LiMgCd4Zn5InS12 in P2/m by HSE06 → computed VBM–CBM gap 2.72 eV
Co45Pt15N8 in P-3m1 by r²SCAN → maximum local magnetic moment 2.03 μB, magnetization 1.37 T, Fermi-level spin polarization magnitude 65 %, energy by which FM order is favored over the best competing order 10 meV per magnetic atom